DFT results

| crystal | case | theory | Bader charge of the Te atom in charge state 0 [e] |
|---|---|---|---|
| rhombohedral Bi2Se3 | Te incorporated on the Se sublattice, substitutional on Wyckoff letter c (multiplicity 6), bismuth coordination number 3, mean neighbour distance 2.85 Å | r2SCAN+rVV10 | -0.38 |